Computed values

crystal	space group	system	theory	remark	substitution energy E_sub [eV]
Fr3Ag3Sb2	R-3m	Cd substituting for Ag, 1 in 12	DFT-PBEsol	doubtful	0.44
W4STe7	P3m1	Sb substituting for Te (site 1 of 7), 1 in 28	vdW-DF2	doubtful: it includes the strain energy of another functional's geometry	1.13
TaSn4S6Se4	P3m1, #156	arsenic dopant on a sulfur site (As_S) (site 6 of 6), sublattice concentration 1/18	r2SCAN+D3(BJ)	-	2.07
TaIrZn2	F-43m, #216	copper dopant on a zinc site (Cu_Zn) (next to 4 Ir and 4 Zn), sublattice concentration 1/16	r2SCAN+rVV10	-	0.58
Y3TaO7	Cmcm, #63	hafnium dopant on a tantalum site (Hf_Ta), sublattice concentration 1/4	DFT-PBEsol	-	0.98
Ti4SnC2Se	P-6m2, #187	hafnium dopant on a titanium site (Hf_Ti) (site 1 of 2), sublattice concentration 1/16	DFT-r2SCAN	-	0.13
δ-Pd2Al3	-	yttrium dopant on a palladium site (Y_Pd), sublattice concentration 1/18	DFT-r2SCAN	-	3.72
CoIn5	I4/mcm, #140	nickel dopant on a cobalt site (Ni_Co), sublattice concentration 1/4	DFT-HSE06	-	-1.12
hexagonal La2O3	P-3m1, #164	silicon dopant on an oxygen site (Si_O) (6-fold site), sublattice concentration 1/18	MACE-MPA-0 (machine-learned potential)	-	7.59
orthorhombic perovskite CaZrO3	-	hafnium dopant on a calcium site (Hf_Ca), sublattice concentration 1/8	vdW-DF	doubtful: it includes the strain energy of another functional's geometry	3.64
W2MoN3	P-6m2, #187	boron dopant on a nitrogen site (B_N) (next to 6 W), sublattice concentration 1/12	DFT-PBEsol	-	-1.04
In3Ga2AlAs6	Pmm2	Si substituting for Ga, 1 in 4	DFT (LDA)	doubtful	1.13